DFT results

trigonal SnSe₂ (0001)/TiO₂ (110) [P4₂/mnm] junction / r²SCAN+rVV10 with HSE06 band edges / hole barrier from the film into the substrate: 1.76 eV / electron barrier from the substrate into the film: -0.346 eV
cubic C (110) with a tetragonal Nb₅Ge₃ (110) overlayer / r²SCAN+rVV10 / shortest distance across the interface: 1.97 angstrom
GaAs0.9375Sb0.0625/Ge on Ge(110) / HSE06 + spin-orbit coupling (remark: this method failed a lab check: barrier for electrons) / electron barrier from the first layer into the second layer: 0.0318 eV
tetragonal MgSb₂O₆ (100) with a cubic Al (100) overlayer / r²SCAN+rVV10 (remark: this method failed a lab check: work of separation) / work of interfacial separation: 3.15 J/m2
Rh(001) on Bi2O3(−101) (bismite structure) / r²SCAN+rVV10 with HSE06 band edges / φBn: 1.65 eV
Fm-3m Al(111) on P-3m1 HfS2(0001) / r²SCAN+rVV10 / shortest distance across the interface: 2.55 angstrom / interfacial dipole: -1.14 eV
trigonal SrZn₂As₂ (0001) with a cubic Cu (111) overlayer / r²SCAN+rVV10 (remark: this method failed a lab check: work of separation) / work of interfacial separation: 1.62 J/m2
hexagonal MoS₂ (0001) with a cubic Al (111) overlayer / r²SCAN+rVV10 with HSE06 band edges (remark: this method failed a lab check: a barrier's change between two metals on one substrate) / φBn: 0.475 eV / φBp: 0.971 eV; vs expt.: Al on MoS2: Schottky barrier for electrons = 7 meV (approximate, three layers thick, transistor contact)
hexagonal Zr₂N₂S (0001) with a hexagonal Sr (0001) overlayer / r²SCAN+rVV10 with HSE06 band edges (remark: this method failed a lab check: a barrier's change between two metals on one substrate) / φBn: -0.291 eV / φBp: 1.72 eV
tetragonal TbVO₄ (100) with a cubic Nb₃Au (111) overlayer / r²SCAN+rVV10 (remark: this method failed a lab check: work of separation) / work of interfacial separation: 2.12 J/m2
PtSSe/W₀.₂₅Mo₀.₇₅S₂ vdW heterojunction / r²SCAN+rVV10 with HSE06 band edges / electron barrier from the bottom layer into the top layer: 0.153 eV
tetragonal ThCl₄ (101) with a cubic Ni₃Si (100) overlayer / r²SCAN+rVV10 (remark: this method failed a lab check: work of separation) / work of interfacial separation: 0.945 J/m2
junction between AlSb and GaSb₀.₈₁₂₅As₀.₁₈₇₅ grown on InAs(001) / HSE06 + spin-orbit coupling / electron barrier from the first layer into the second layer: -0.618 eV / hole barrier from the first layer into the second layer: -0.380 eV / calculated band gap Eg of the first layer: 1.42 eV / calculated band gap Eg of the second layer: 0.422 eV
ZrSeS/PtS₂ vdW heterojunction / HSE06 with r²SCAN's spin-orbit shift / calculated band gap Eg of the bottom layer: 2.62 eV / calculated band gap Eg of the top layer: 1.38 eV
P4/mbm Nb3Si2(110) on Im-3m W(110), fit 3 / r²SCAN+rVV10 / work of interfacial separation: 4.84 J/m2 / shortest distance across the interface: 2.42 angstrom / contact potential difference V_CPD: -0.436 eV
cubic ZnSe (110)/orthorhombic YScO₃ (100) junction, coincidence cell 2 / r²SCAN+rVV10 with HSE06 band edges / hole barrier from the film into the substrate: 2.06 eV / electron barrier from the substrate into the film: -1.90 eV
P21/m HfTe3(001) on Pnma CaH2(011) / r²SCAN+rVV10 / shortest distance across the interface: 2.98 angstrom / interfacial dipole: -0.172 eV
monoclinic InTaO₄ (010) with a cubic YRh₂ (110) overlayer, coincidence cell 2 / r²SCAN+rVV10 with HSE06 band edges (remark: this method failed a lab check: a barrier's change between two metals on one substrate) / φBn: 1.28 eV / φBp: 4.08 eV
AlGeTe₃ [R-3] / r²SCAN+rVV10 / bulk elastic modulus: 29 GPa
tetragonal KN₃ (001)/monoclinic Li₃TaO₄ (001) junction / r²SCAN+rVV10 with HSE06 band edges / hole barrier from the film into the substrate: 0.203 eV / electron barrier from the substrate into the film: -0.434 eV
orthorhombic BaPdS₂ (110) with an orthorhombic BaPd (010) overlayer / r²SCAN+rVV10 with HSE06 band edges (remark: this method failed a lab check: a barrier's change between two metals on one substrate) / φBn: -0.172 eV / φBp: 1.37 eV
BiOCl/ZrNI vdW heterojunction / r²SCAN+rVV10 with HSE06 band edges (remark: this method failed a lab check: barrier for holes) / hole barrier from the bottom layer into the top layer: 2.83 eV
monoclinic TiS₃ (001)/monoclinic NdSe₂ (100) junction / r²SCAN+rVV10 with HSE06 band edges (remark: 4f levels left out) / hole barrier from the film into the substrate: -0.595 eV / electron barrier from the substrate into the film: 0.0470 eV
Fm-3m Al(111) on I-42d AgGaTe2(110), fit 2 / r²SCAN+rVV10 / shortest distance across the interface: 2.65 angstrom / interfacial dipole: -0.306 eV